We ran r²SCAN on the Sc16Ge7SbSe32(111) surface [P-43m] and found that its surface energy is 0.46 J/m².

When Ga2Se5 [C2] is calculated with r2SCAN+rVV10, the bulk modulus is 20 GPa.

We ran DD-RSH-CAM with spin-orbit coupling on Hg3BeTe4 [P-43m] and found that its theoretical band gap is 0.81 eV.

When the (001) surface of Fe3CoGa [Cm] is calculated with r2SCAN+rVV10, the surface energy is 2.40 J/m².

When ordered BeSnAs0.5P1.5 [C2] is calculated with evGW0, the theoretical band gap is 1.73 eV.

We ran r²SCAN on FeGa2Se4 [I-4] and found that its density is 4.96 g/cm³, its energy above competing phases is 11 meV/atom and its cohesive energy is 3.53 eV/atom.

When Mo7CS16 [Cm] is calculated with r2SCAN+D4, the density is 4.58 g/cm³ and the energy above competing phases is 199 meV/atom.

When K2GeSe3 [P-1] is calculated with HSE06+D3, the net magnetic moment is 0.00 μB per atom.

When NbNi6Te2 [I4mm] is calculated with r²SCAN, the density is 8.72 g/cm³, the energy above competing phases is 53 meV/atom, the cohesive energy is 4.50 eV/atom and the states at Fermi level is 0.56 per eV per atom.

We ran r²SCAN on CrTi15N8 [Imm2] (non-spin-polarized) and found that its theoretical band gap is 0.00 eV.

When Ga5As3Te3 [Pmm2] is calculated with r²SCAN, the volume is 26.6 Å³ per atom.

We ran r²SCAN on PbGe4O9 [P321] and found that its theoretical band gap is 4.12 eV.

When the NaV4O8(010) surface [Cm] is calculated with r2SCAN+U, the adsorption energy of H2O on a metal or metalloid ion is -1.07 eV, the adsorption energy of CO on a metal or metalloid ion is -0.30 eV and the adsorption energy of CO on a metal or metalloid ion less that of H2O is 0.77 eV.

We ran r²SCAN on WSi31 [Cm] and found that its volume is 20.3 Å³ per atom.

When the Hf4AlC3(0001) surface [P63/mmc] is calculated with r²SCAN, the surface energy is 2.13 J/m².

When the NiRhAl2(103) surface [P4/mmm] (non-spin-polarized) is calculated with r²SCAN, the work function is 4.54 eV.

When the Mn5Fe(130) surface [Cmmm] is calculated with r²SCAN, the surface energy is 2.08 J/m².

When a vanadium-for-In substitution in BaIn2Se4 [Fddd] is calculated with r2SCAN+rVV10, against HSE06's band edges, the defect's donor level, below the conduction-band bottom is 1.79 eV, the defect's acceptor level, above the valence-band top is 2.24 eV and the defect's deepest level, from the nearer band edge is 0.88 eV.

When Dy4Te3S4 [C2/m] is calculated with r²SCAN, the density is 6.33 g/cm³ and the energy above competing phases is -2 meV/atom.

We ran PET-MAD corrected by r2SCAN, by classical dynamics at 300 K on L12 ZrPt3 (temperature: 1600) and found that its linear thermal expansion at 300 K in dynamics under a potential corrected by DFT is 9.0 10⁻⁶/K.

When MnBO3 [C2/c] is calculated with r2SCAN+U, the density is 4.13 g/cm³ and the energy above competing phases is -2 meV/atom.

We ran r2SCAN+rVV10 on AgIn31P32 [P-43m] and found that its formation energy is -0.31 eV per atom.

When Be2GeSiN4 [Pmn21] is calculated with HSE06, the formation energy is -1.00 eV per atom.

When CoTh3Te2 [C2/m] is calculated with r²SCAN, the formation energy is -0.98 eV per atom.

We ran r2SCAN+rVV10 on Cd3In2Te6 [R3] and found that its formation energy is -0.47 eV per atom.

When Ta2Ru3Cd [P4/mmm] is calculated with r²SCAN, the bulk modulus is 207 GPa.

We ran HSE06 on Pb2O3 (dilead trioxide) [P21/c] and found that its theoretical band gap is 2.07 eV.

When Zn2NBr [Pnma] is calculated with r2SCAN+rVV10, the shear modulus is 25 GPa and the Young's modulus is 66 GPa.

We ran r²SCAN on Hf2TaC3 [C2/m] and found that its bulk modulus is 278 GPa.

When Nd3Co13B2 [P6/mmm] is calculated with r²SCAN (remark: 4f levels left out), the theoretical band gap is 0.00 eV.

We ran r²SCAN on interstitial Cl in Mg2Cd3In6 [P-1] and found that its volume that one added Cl atom takes up is 56.3 Å³ and its change of the cell's net moment with one Cl atom added is 0.00 μB.

When O on N's site in Si2ON2 [Cmc21] is calculated with the study of a defect (r2SCAN, against HSE06's band edges), the defect's formation energy in mid-gap, under the growth that favours it is 1.34 eV.